DFT results

[PET-MAD-S 1.6 (machine-learned potential)] CsCl-type RuSi, P = 3 GPa (remark: without LO-TO splitting): maximum zone-center phonon frequency (no LO-TO splitting) = 258 1/cm